Formula & Symmetry & System & expt. & Functional & Remark & Result \\
\hline
AlBiO$_{3}$ & C2/m, monoclinic & +1% biaxial strain in the (001) plane & unstrained AlBiO3 (perovskite, R3c): density = 8.201 g/cm³ (from unit-cell volume) & DFT-r2SCAN & - & lattice constant a 9.759 Å; lattice constant b 3.908 Å; lattice constant c 6.513 Å; density 7.684 g/cm³; mean distance to the nearest neighbour 1.935 Å; shortest distance from Al to its first shell of neighbours 1.870 Å \\
MgZnPb4Sn2Se4S4 & Pm & - & - & DFT-PBEsol & - & computed smallest direct gap 0.758 eV \\
Ca3FeNb2O9 & P-3m1 & - & - & DFT-r2SCAN & doubtful & density of states within about 0.4 eV of the Fermi level 0.148 states/eV per atom \\
MgMnMo$_{2}$O$_{8}$ & P2, monoclinic & +1% biaxial strain in the (010) plane, other dimensions held & - & SevenNet-l3i5 (machine-learned potential) & - & energy relative to the unstrained cell 2.094 meV/atom; mean in-plane stress, positive in tension 2.819 GPa \\
Sr$_{2}$IrNi & R3m, rhombohedral & - & - & revTPSS & - & density of states within about 0.2 eV of the Fermi level 1.333 states/eV per atom; mean Fermi velocity 2.130 10⁵ m/s \\
Ca$_{4}$Ni$_{4}$Al & C2/m, monoclinic & +1.5% biaxial strain in the (010) plane & - & HISS & - & volume 21 Å³ per atom \\
PuIn$_{2}$ & Cmmm, orthorhombic & +2.25% biaxial strain in the (100) plane & - & HSEsol & not the ground state & computed band gap 0.0 eV \\
Na$_{2}$LaYS$_{4}$ & I-4m2, tetragonal & - & - & DFT-r2SCAN & - & mean electron mass 0.45 electron masses \\
BaIrPbO6 & P312 & - & - & DFT-PBEsol & - & net moment 0.1 μB per atom \\
NbMoSnC & P-3m1, trigonal & - & - & WC & - & density of states within about 0.2 eV of the Fermi level 0.572 states/eV per atom \\
VTi$_{2}$Si$_{2}$C$_{5}$ & P3m1, trigonal & +3% biaxial strain in the (11-20) plane & - & DFT-PBEsol & - & strain normal to the (11-20) plane -1.984 % \\
TiW$_{2}$Mn & P4/nmm, tetragonal & -1.2% biaxial strain in the (001) plane & - & vdW-DF & - & density of states within about 0.2 eV of the Fermi level 0.607 states/eV per atom \\
Mo2Ni7 & C2/m & - & - & DFT-PBEsol & doubtful: it relaxed to a cell whose proportions differ from the given one's by over 8% & reflectance at 589 nm 69.42 %; refractive index at 589 nm 3.322; extinction coefficient at 589 nm 4.978; refractive index at 193 nm 0.940; extinction coefficient at 193 nm 1.941 \\
InSe & C2/m, monoclinic & - & - & r2SCAN+D3(BJ) & doubtful: it relaxed to a cell whose proportions differ from the given one's by over 8% & volume 27 Å³ per atom \\
Y$_{4}$PtGa$_{3}$ & Imm2, orthorhombic & at 2 GPa & - & DFT-r2SCAN & - & longest distance from Pt to its first shell of neighbours 3.027 Å; change in volume -2.383 % \\
Ga$_{2}$SiO$_{5}$ & Pnma, orthorhombic & - & - & r2SCAN+D3(BJ) & - & computed band gap 4.2 eV \\